Computed values

gas-phase reaction NH3 + SiH(NH2)3 → H2 + Si(NH2)4, second reactant: a molecular model of a hydride on nitride; surface modeled: silicon nitride; ωB97X-D3(BJ); H-N distance (reacting bond in the first reactant): 1.01 Å; H-N Mayer bond order (reacting bond in the first reactant): 1.00; Si-H distance (reacting bond in the second reactant): 1.49 Å; Si-H Mayer bond order (reacting bond in the second reactant): 0.95; Hirshfeld charge on the Si in the second reactant: 0.42 e
gas-phase addition of NH3 to MoO2I2 to form MoO(NH2)(OH)I2; ωB97X-D3(BJ); H-N distance (broken bond, in the product): 4.20 Å; H-N Mayer bond order (broken bond, in the product): 0.00; Mo-N distance (new bond in the product): 1.91 Å; Mo-N Mayer bond order (new bond in the product): 1.29; H-O distance (new bond in the product): 0.96 Å; H-O Mayer bond order (new bond in the product): 0.94